beta-boron trioxide, gap: G0W0 by G₀W₀@r2SCAN -> calculated least direct gap by G0W0, before the exciton 12.36 eV
magnesium cyanamide in R-3m, gap: G0W0 by G₀W₀@r2SCAN -> calculated least direct gap by G0W0, before the exciton 7.17 eV
diphosphorus pentoxide in C2, gap: G0W0 by G₀W₀@r2SCAN -> calculated least direct gap by G0W0, before the exciton 9.15 eV